Calculated properties

According to DFT-r2SCAN, Al2CS [R3m] has an E_f of -0.62 eV per atom.

At the MACE-MPA-0 (machine-learned potential) level, a neutral strontium-on-titanium antisite in cubic SrTiO3 (pure-element reservoirs, 40-atom supercell) shows a ΔEf of 9.22 eV.

According to optB88-vdW, the (11-20) surface of CuPt-ordered InAlP2 [R3m] (6.1 Å film) (remark: doubtful: it includes the strain energy of another functional's geometry) has a surface formation energy of 0.91 J/m².

According to DFT-PBEsol, the neutral sulfur vacancy (next to 3 Re) in MoRe3S4Te4 [R3m, rhombohedral] (pure-element reservoirs, 24-atom supercell) has a ΔEf of 4.02 eV.

According to PBE0@PBE, a nanosheet of WO2 [P6_3/mmc, hexagonal] (1 monolayer) has a VBM depth below vacuum of 7.11 eV.

According to DFT (LDA), the (010) surface of Sc2AlN3 [Immm] (4.5 Å film) has a VBM depth below vacuum of 4.11 eV.

At the DFT-PBEsol level, the (11-20) face of Y2CoAgSb2 [R3m, rhombohedral] (6.8-Å-thick slab) shows a mean distance to the closest neighbouring atom of 2.650 Å, a film thickness (nucleus to nucleus) of 5.583 Å and a closest atom–atom distance of 2.516 Å.

At the DFT-PBEsol level, the (010) face of Al2B3P5 [Cm, monoclinic] (6.8-Å-thick slab) shows a VBM depth below vacuum of 5.49 eV.

According to MACE-MPA-0 (machine-learned potential), Cu6In3ScGa2O12 [P-31m, trigonal] has a transverse acoustic velocity vT in polycrystalline form of 2.732 km s⁻¹ and a Debye temperature from elastic constants of 387.1 K.

According to PET-OMat-S (machine-learned potential), SrEuSiGe3 [Imm2, orthorhombic] has an E_f of -0.48 eV per atom.

At the HSE06@PBE level, a sheet of Sn2S3Se [C2/m] (1 layer) shows a calculated smallest direct gap of 1.798 eV.

At the MACE-MPA-0 (machine-learned potential) level, the neutral aluminum vacancy (site 1 of 8) in Al8P3As5 [Cm, monoclinic] (pure-element reservoirs, 32-atom supercell) shows a ΔEf of 3.72 eV.

According to RPBE+U, Gd2LuScO6 [P21/c] has a highest spin moment of any atom of 6.836 μ_B.

According to rSCAN, HfZr3O8 [C2/m] (remark: doubtful: it includes the strain energy of another functional's geometry) has an E_f of -3.79 eV per atom.

When Hf0.5Zr0.5O2 (alloy, Pca21) is measured, the static permittivity is 36 (10 nm film, 1 kHz, zero bias, oxygen-rich (10 s ozone dose), ferroelectric, small-signal capacitance). At the DFT-PBEsol level, HfZrO4 [P21] shows a static dielectric constant κ of 18.9.

At the DFT-PBEsol level, the (010) face of TiTaGe2 [Amm2, orthorhombic] (7.5-Å-thick slab) shows a calculated Eg of 0.00 eV.

At the DFT (LDA) level, tin-site bismuth in Si4Ge3Sn [P3m1, trigonal] (1/4 substitution) (remark: doubtful: it includes the strain energy of another functional's geometry) shows an energy of substitution of 0.91 eV.

According to rigid-ion Morse (force field), SnSiO4 [Pmmm, orthorhombic] has an ω_max(Γ) of the simulation cell of 988.7 1/cm.

When bulk PbI2 (hexagonal, P-3m1) is measured, the band gap is 2.32 eV (298 K). At the HSE06@PBE level, a nanosheet of 2H-PbI2 (number of layers: 3) shows a calculated Eg of 2.96 eV.

Measurements on bulk YGe (Cmcm) find a band gap of 0 eV (metallic, no gap). At the SCAN level, the (010) face of CrB-type YGe [Cmcm, orthorhombic] (21.5-Å-thick slab) shows a calculated Eg of 0.00 eV.

At the DFT-r2SCAN level, the (100) face of ZrTiGe2Si2 [C2, monoclinic] (6.6-Å-thick slab) (remark: doubtful: it includes the strain energy of another functional's geometry) shows a surface formation energy of 1.59 J/m².

According to DFT-PBEsol, a neutral N vacancy (site 3 of 4) in Ge3Si3N8 [C2] (28-atom cell, from the pure elements) (remark: doubtful) has a ΔEf of 4.18 eV.

According to DFT-PBEsol, sulfur-site phosphorus in CdHgSSe [Pmm2, orthorhombic] (1/8 substitution) has a lattice parameter a of 4.220 Å, a unit-cell parameter b of 4.227 Å, a c-axis length of 5.974 Å, a ⟨d⟩ from the doped site to its 4 NNs of 2.464 Å and a change in average atomic volume of -0.303 %.

At the DFT-PBEsol level, the (11-20) face of hexagonal WN [P-6m2, hexagonal] (10.0-Å-thick slab) shows a mean distance to the closest neighbouring atom of 2.137 Å, a film thickness (nucleus to nucleus) of 8.401 Å and a closest atom–atom distance of 2.093 Å.

According to DFT-PBEsol, Hf3Zr3Al2N2 [Amm2] has a D(E) averaged from about 0.4 eV below to about 0.4 eV above EF of 0.546 states/eV per atom.

According to r2SCAN+rVV10, Sn4SiGe3O16 [Immm, orthorhombic] has a mean atomic volume of 10.4 Å³ per atom.

According to DFT-PBE, VRuO4 [Cmmm] has a calculated Eg of 0.00 eV.

At the DFT-r2SCAN level, the (10-10) face of In [P6_3/mmc, hexagonal] (8.6-Å-thick slab) shows a D(E) averaged from about 0.2 eV below to about 0.2 eV above EF of 0.493 states/eV per atom.

According to DFT-PBEsol, Sr2ZrTiO6 [I4/m, tetragonal] has a lattice parameter a of 5.618 Å and a c-axis length of 8.084 Å.

At the HSE06+D3(BJ) level, the (100) surface of ThGeO4 [I41/amd] (10.9 Å film) shows a calculated Eg of 5.40 eV.

According to rev-vdW-DF2, WTeSe [P6_3mc, hexagonal] has a calculated Eg of 0.73 eV.

At the r2SCAN+D3(BJ) level, antimony-site cadmium (6-fold site) in Sb4S3Se3 [P2_1/m, monoclinic] (doped with 6.25% cadmium) shows a lattice parameter a of 11.05 Å, a unit-cell parameter b of 3.910 Å, a c-axis length of 11.94 Å, a ⟨d⟩ from the doped site to its 6 NNs of 2.835 Å and a change in average atomic volume of -1.082 %.